{"compound": "Re₂S₃Se", "system": "freestanding sheet", "method": "GGA-PBEsol", "remark": "doubtful", "WF [eV]": 4.64}
{"compound": "WTaS₂Se₂", "system": "freestanding sheet, +1% equibiaxial in-plane strain", "method": "PW91", "remark": "doubtful", "WF [eV]": 5.75}
{"compound": "W₄Te₃S₅", "system": "freestanding sheet", "method": "GGA-PBEsol", "remark": "doubtful", "WF [eV]": 5.10}
{"compound": "ReMoWS₆", "system": "freestanding sheet, in-plane uniaxial ε = +2.4%, ⊥ shortest lattice translation, other dimensions kept constant", "method": "GGA-PBEsol", "WF [eV]": 4.31}
{"compound": "C", "system": "freestanding sheet", "method": "AM05", "remark": "doubtful", "WF [eV]": 4.23}
{"compound": "CoTe₂", "system": "freestanding sheet, +1% equibiaxial in-plane strain", "method": "AM05", "WF [eV]": 4.75}
{"compound": "TiBr₃", "system": "freestanding sheet, uniaxially strained by +1.5% along a shortest lattice vector", "method": "GGA-PBEsol", "WF [eV]": 4.88}
{"compound": "SnZrS₂Se₂", "system": "freestanding sheet, uniaxially strained by -1% along a shortest lattice vector", "method": "optB88-vdW", "WF [eV]": 6.06}
{"compound": "VSeTe", "system": "freestanding sheet, +3% in-plane uniaxial strain perpendicular to the shortest lattice vector", "method": "GGA-PBE", "remark": "doubtful", "WF [eV]": 5.22}
{"compound": "WSn₂Ti₂Se₁₀", "system": "freestanding sheet", "method": "GGA-PBE", "WF [eV]": 5.41}
{"compound": "SnHfSe₄", "system": "freestanding sheet, uniaxially strained by +1% along a shortest lattice vector", "method": "GGA-PBE", "WF [eV]": 5.94}
{"compound": "WS₂", "system": "freestanding sheet", "method": "GGA-PBEsol", "WF [eV]": 5.57}
{"compound": "NbWTe3S", "system": "sheet", "method": "HSE03", "remark": "doubtful: this k-mesh is coarse for a metal", "WF [eV]": 5.13}
{"compound": "TiSnSe₄", "system": "freestanding sheet", "method": "LDA", "WF [eV]": 5.83}
{"compound": "VHfSe₄", "system": "freestanding sheet, +1% equibiaxial in-plane strain", "method": "LDA", "WF [eV]": 5.56}
{"compound": "Zr₂SSe₂Te", "system": "freestanding sheet, +1% equibiaxial in-plane strain", "method": "GGA-PBE", "WF [eV]": 5.05}